zircon (ZrSiO<sub>4</sub>), N<sub>O</sub>–N<sub>O</sub> complex, charge -1, spin 1/2, about C1 symmetry, nucleus: Zr with 7 O at 2.13 to 2.30 Å and 1 N at 2.16 Å, 2.16 Å from the atom with the most spin / hybrid DFT (HSE06) (remark: this charge is never the stable one; the isotropic part is numerically unsure by about 3 MHz; the isotropic part lacks core polarization) / isotropic ⁹¹Zr hyperfine coupling a 14.4 MHz